* Ta4N5 (space group I4/m), H trapped at a vacancy of N, the lowest of the inequivalent N sites: r2SCAN+rVV10 on rescaled r2SCAN geometries (remark: not checked against measurements) log10 of the vacancies per host atom needed to trap half of the H (100 °C) -21.3, log10 of the vacancies per host atom needed to trap half of the H (400 °C) -11.8, log10 of the vacancies per host atom needed to trap half of the H (800 °C) -7.5
* MoSi2 (space group I4/mmm), H trapped at a vacancy of Si: r²SCAN (remark: not checked against measurements) log10 of the vacancies per host atom needed to trap half of the H (100 °C) -23.1, log10 of the vacancies per host atom needed to trap half of the H (400 °C) -13.1, log10 of the vacancies per host atom needed to trap half of the H (800 °C) -8.5
* hexagonal niobium diboride (NbB<sub>2</sub>) (space group No. 191), H at a vacancy trap on the Nb sublattice: r2SCAN+rVV10 on rescaled r2SCAN geometries (remark: not checked against measurements; the real crystal is probably full of vacancies, unlike this ideal one) log10 of the vacancies per host atom needed to trap half of the H (100 °C) -16.2, log10 of the vacancies per host atom needed to trap half of the H (400 °C) -9.4, log10 of the vacancies per host atom needed to trap half of the H (800 °C) -6.4